DFT results

crystal	symmetry	theory	finite-temperature volume V at room temperature (r²SCAN+U, vibrations included) [Å³/atom]
Mo3ReO12	P1	r2SCAN+U, at 300 K with vibrations	13.70